compound, case, theory, result
INT2 for aqueous H2SO4-assisted Si–N hydrolysis of the Si3N4 model cluster SiF3-NHSiH3, "3 further explicit waters, etchant at 1 mol/L, its parts already together, associative path; at this point: adduct", B3LYP-D4/C-PCM, internuclear distance of the scissile Si–N bond to the leaving group 1.822 angstrom; Si–O distance to the incoming group 1.804 angstrom; angle between the newly bound group and the leaving group at the reaction center 92 °
gas-phase reaction Si(CH3)3(N(CH3)2) + SiH(OSiH3)3 → Si(CH3)3(Si(OSiH3)3) + HN(CH3)2, second reactant: a molecular model of a hydride; surface modeled: silica, ωB97X-D3(BJ), "bond length r(Si–N) (reactant 1, reacting bond) 1.74 angstrom; Si–N Mayer bond order in the first reactant (reacting bond) 1.07; first reactant's Hirshfeld charge on silicon 0.41 e; internuclear distance of the reacting H–Si bond in the second reactant 1.47 angstrom; Mayer bond order of the reacting H-Si bond in the second reactant 0.97"
third intermediate in the aqueous cleavage of the Si-N bond of SiH(NH2)2-NHSiH3 (a cluster model of hydrogen-rich nitride or polysilazane) by HF with H3O⁺, "3 further explicit waters, etchant at 1 mol/L, its parts already together, associative path; at this point: adduct", B3LYP-D4/C-PCM, internuclear distance of the scissile Si–N bond to the leaving group 1.987 angstrom
the second transition state in the aqueous cleavage of the Si-N bond of Si(OH)3-N(SiH3)2 (a cluster model of silicon nitride) by HF with H3O⁺, "3 further explicit waters, etchant at 1 mol/L, its parts already together, associative path; at this point: Si-N breaks", B3LYP-D4/C-PCM, internuclear distance of the scissile Si–N bond to the leaving group 2.426 angstrom; imaginary frequency (absolute value) 178 1/cm
first intermediate in the aqueous cleavage of the Si-N bond of SiF2-NH in the ring SiF2NH(SiH2NH)2 (a cluster model of silicon nitride) by HF, "3 further explicit waters, etchant at 1 mol/L, associative path; at this point: adduct", B3LYP-D4/C-PCM, internuclear distance of the scissile Si–N bond to the leaving group 1.742 angstrom
"intermediate 2 of the Si(NH2)3-NHSi(OH)3 + H3PO4 reaction (Si–N cleavage, aqueous, silicon nitride cluster model)", "3 further explicit waters, etchant at 1 mol/L, associative path; at this point: adduct", B3LYP-D4/C-PCM, internuclear distance of the scissile Si–N bond to the leaving group 1.988 angstrom; Si–O distance to the incoming group 1.629 angstrom; angle between the newly bound group and the leaving group at the reaction center 89 °
fifth transition state in the aqueous cleavage of the Si-N bond of SiF3-N(SiH3)2 (a cluster model of silicon nitride) by water (helped by H2SO4), "3 further explicit waters, etchant at 1 mol/L, its parts already together, associative path; at this point: Si-N breaks", B3LYP-D4/C-PCM, internuclear distance of the scissile Si–N bond to the leaving group 2.581 angstrom; imaginary frequency (absolute value) 86 1/cm
second transition state in the aqueous cleavage of the Si-N bond of Si(NH2)2F-NHSiH3 (a cluster model of silicon nitride) by F⁻, "no further explicit waters, etchant at 1 mol/L, associative path; at this point: Si-N breaks", B3LYP-D4/C-PCM, internuclear distance of the scissile Si–N bond to the leaving group 3.100 angstrom; imaginary frequency (absolute value) 96 1/cm
sixth transition state in the aqueous cleavage of the Si-N bond of Si(NH2)2(OH)-NHSiH3 (a cluster model of silicon nitride) by water (helped by H3PO4), "3 further explicit waters, etchant at 1 mol/L, associative path; at this point: H transfer", B3LYP-D4/C-PCM, internuclear distance of the scissile Si–N bond to the leaving group 1.806 angstrom; imaginary frequency (absolute value) 668 1/cm
third intermediate in the aqueous cleavage of the Si-N bond of Si(NHSiH3)2(OH)-NHSiH3 (a cluster model of silicon nitride) by NH2OH (by its O), "3 further explicit waters, etchant at 1 mol/L, associative path; at this point: adduct", B3LYP-D4/C-PCM, internuclear distance of the scissile Si–N bond to the leaving group 2.013 angstrom
the second intermediate in the aqueous cleavage of the Si-N bond of Si(NH2)2F-NHSiH3 (a cluster model of silicon nitride) by H3PO4, "3 further explicit waters, etchant at 1 mol/L, associative path; at this point: adduct", B3LYP-D4/C-PCM, internuclear distance of the scissile Si–N bond to the leaving group 1.710 angstrom; Si–O distance to the incoming group 1.657 angstrom; angle between the newly bound group and the leaving group at the reaction center 121 °
the gas-phase ligand exchange SiH3N(CH3)2 + BH3 → SiH4 + BH2N(CH3)2, -, ωB97X-D3(BJ), "bond length r(Si–N) (reactant 1, reacting bond) 1.72 angstrom; Si–N Mayer bond order in the first reactant (reacting bond) 1.11; first reactant's Hirshfeld charge on silicon 0.34 e; internuclear distance of the reacting B–H bond in the second reactant 1.20 angstrom; Mayer bond order of the reacting B-H bond in the second reactant 0.98; Hirshfeld atomic charge q(B) in the second reactant 0.18 e"
the transition state of the gas-phase reaction C6H5NH2 + Si(OH)(OSiH3)3 → H2O + Si(OSiH3)3(NHC6H5), singlet path; second reactant: a molecular model of a lone silanol; surface modeled: silica, ωB97X-D3(BJ), distance between the Si and N atoms of the bond being made 1.86 angstrom; Si–N Mayer bond order (forming bond) 0.86
fourth transition state in the aqueous cleavage of the Si-N bond of Si(NHSiH3)3-NH2 (a cluster model of silicon nitride) by HO2⁻ (keeping its O-O bond), "3 further explicit waters, etchant at 1 mol/L, associative path; at this point: Si-N breaks", B3LYP-D4/C-PCM, internuclear distance of the scissile Si–N bond to the leaving group 2.771 angstrom; imaginary frequency (absolute value) 91 1/cm
the first intermediate in the aqueous cleavage of the Si-N bond of Si(OH)3-NH2 (a cluster model of silicon nitride) by water (helped by NH3), "3 further explicit waters, etchant at 1 mol/L, associative path; at this point: adduct", B3LYP-D4/C-PCM, internuclear distance of the scissile Si–N bond to the leaving group 2.035 angstrom
intermediate in the aqueous cleavage of the Si-N bond of Si(NH2)2(OH)-NH2 (a cluster model of silicon nitride) by HF with H3O⁺, "3 further explicit waters, etchant at 1 mol/L, its parts already together, associative path; at this point: adduct", B3LYP-D4/C-PCM, internuclear distance of the scissile Si–N bond to the leaving group 1.940 angstrom; Si–F distance to the incoming group 1.640 angstrom; angle between the newly bound group and the leaving group at the reaction center 88 °
the fifth transition state in the aqueous cleavage of the Si-N bond of Si(NH2)3-NHSiH3 (a cluster model of silicon nitride) by HF with H3O⁺, "3 further explicit waters, etchant at 1 mol/L, its parts already together, associative path; at this point: H transfer", B3LYP-D4/C-PCM, internuclear distance of the scissile Si–N bond to the leaving group 1.952 angstrom; imaginary frequency (absolute value) 978 1/cm
second transition state in the aqueous cleavage of the Si-N bond of Si(NHSiH3)(OSiH3)(OH)-NHSiH3 (a cluster model of silicon oxynitride) by HF with H3O⁺, "3 further explicit waters, etchant at 1 mol/L, its parts already together, associative path; at this point: H transfer", B3LYP-D4/C-PCM, internuclear distance of the scissile Si–N bond to the leaving group 1.798 angstrom; imaginary frequency (absolute value) 966 1/cm
gaseous Si(NMe2)3(OEt), name: tris(dimethylamino)(ethoxy)silane, ωB97X-D3(BJ), center–ligand internuclear distance R(Si–N) 1.710 angstrom; d(Si–O) 1.651 angstrom; N-Si-N bond angle (min.) 106 °; maximum bond angle θ(N-Si-N) 115 °; smallest angle subtended at silicon by its nitrogen and oxygen neighbours 103 °; largest angle subtended at Si by N and O 115 °
the first transition state in the aqueous cleavage of the Si-N bond of Si(NH2)3-NHSi(CH3)3 (a cluster model of SiCN) by OH⁻, "3 further explicit waters, etchant at 1 mol/L, associative path; at this point: Si-O forms", B3LYP-D4/C-PCM, internuclear distance of the scissile Si–N bond to the leaving group 1.744 angstrom; imaginary frequency (absolute value) 171 1/cm; internuclear distance of the nascent Si–O bond 2.375 angstrom; angle of the bond being formed to the leaving-group bond 80 °
first intermediate in the aqueous cleavage of the Si-N bond of Si(OH)3-N(SiH3)2 (a cluster model of silicon nitride) by HF with H3PO4, "3 further explicit waters, etchant at 1 mol/L, its parts already together, associative path; at this point: adduct", B3LYP-D4/C-PCM, internuclear distance of the scissile Si–N bond to the leaving group 1.746 angstrom; Si–F distance to the incoming group 1.736 angstrom; angle between the newly bound group and the leaving group at the reaction center 91 °
the second transition state in the aqueous cleavage of the Si-N bond of Si(NHSiH3)2F-NHSiH3 (a cluster model of silicon nitride) by water, "3 further explicit waters, in pure water, associative path; at this point: 3 H transfers", B3LYP-D4/C-PCM, internuclear distance of the scissile Si–N bond to the leaving group 1.780 angstrom; imaginary frequency (absolute value) 607 1/cm
the first intermediate in the aqueous cleavage of the Si-N bond of Si(OH)3-NH2 (a cluster model of silicon nitride) by F⁻, "3 further explicit waters, etchant at 1 mol/L, associative path; at this point: adduct", B3LYP-D4/C-PCM, internuclear distance of the scissile Si–N bond to the leaving group 1.747 angstrom; Si–F distance to the incoming group 1.767 angstrom; angle between the newly bound group and the leaving group at the reaction center 89 °
third transition state in the aqueous cleavage of the Si-N bond of SiF3-NHSiH3 (a cluster model of silicon nitride) by F⁻, "1 further explicit water, etchant at 1 mol/L, associative path; at this point: Si-N breaks", B3LYP-D4/C-PCM, internuclear distance of the scissile Si–N bond to the leaving group 3.122 angstrom; imaginary frequency (absolute value) 66 1/cm
third intermediate in the aqueous cleavage of the Si-N bond of Si(NH2)3-NH2 (a cluster model of silicon nitride) by HF with acetic acid, "3 further explicit waters, etchant at 1 mol/L, its parts already together, associative path; at this point: adduct", B3LYP-D4/C-PCM, internuclear distance of the scissile Si–N bond to the leaving group 1.971 angstrom
fifth transition state in the aqueous cleavage of the Si-N bond of SiF3-N(SiH3)2 (a cluster model of silicon nitride) by HF with acetic acid, "3 further explicit waters, etchant at 1 mol/L, its parts already together, associative path; at this point: Si-N breaks", B3LYP-D4/C-PCM, internuclear distance of the scissile Si–N bond to the leaving group 2.908 angstrom; imaginary frequency (absolute value) 47 1/cm
fourth intermediate in the aqueous cleavage of the Si-N bond of Si(NH2)2-NH in the ring Si(NH2)2NH(SiH2NH) (a cluster model of silicon nitride) by water (helped by H3PO4), "3 further explicit waters, etchant at 1 mol/L, associative path; at this point: adduct", B3LYP-D4/C-PCM, internuclear distance of the scissile Si–N bond to the leaving group 2.031 angstrom
"intermediate 2 of the Si(OH)3-NHSiF3 + H3PO4 reaction (Si–N cleavage, aqueous, silicon nitride cluster model)", "3 further explicit waters, etchant at 1 mol/L, associative path; at this point: adduct", B3LYP-D4/C-PCM, internuclear distance of the scissile Si–N bond to the leaving group 1.737 angstrom
"second transition state in the aqueous cleavage of the Si-N bond of SiF-NH at a corner of the cage Si4(NH)6, whose other corners bear H (a cluster model of silicon nitride) by HF with H3O⁺", "3 further explicit waters, etchant at 1 mol/L, its parts already together, associative path; at this point: Si-N breaks", B3LYP-D4/C-PCM, internuclear distance of the scissile Si–N bond to the leaving group 2.340 angstrom; imaginary frequency (absolute value) 114 1/cm
first activated complex formed when an aqueous OH⁻ ion breaks the silicon–nitrogen bond of the SiCN model compound Si(CH3)3-NHSiH3, "3 further explicit waters, etchant at 1 mol/L, associative path; at this point: Si-O forms", B3LYP-D4/C-PCM, internuclear distance of the scissile Si–N bond to the leaving group 1.870 angstrom; imaginary frequency (absolute value) 96 1/cm; internuclear distance of the nascent Si–O bond 2.245 angstrom; angle of the bond being formed to the leaving-group bond 175 °
intermediate of the gas-phase ligand exchange Ti(N(CH3)2)4 + SiH2Cl2 → Ti(N(CH3)2)3Cl + SiH2ClN(CH3)2, "2S+1 = 1, bonds present: old and new, off-path structure", ωB97X-D3(BJ), Si–N distance (bond formed in the reaction) 1.97 angstrom; MBO of the Si–N bond that forms in the reaction 0.61
the third intermediate in the aqueous cleavage of the Si-N bond of Si(OSiH3)2(NH2)-NHSiH3 (a cluster model of silicon oxynitride) by HF2⁻, "3 further explicit waters, etchant at 1 mol/L, associative path; at this point: adduct", B3LYP-D4/C-PCM, internuclear distance of the scissile Si–N bond to the leaving group 1.944 angstrom